Simulation summary

Q: What does rev-vdW-DF2 give for CCHCC adsorbed on Ru(0001)?
A: The shortest bond from adsorbate C to surface Ru is 1.95 Å, the longest C-C bond length within the adsorbate is 1.45 Å and the C-H bond length within the adsorbate is 1.09 Å.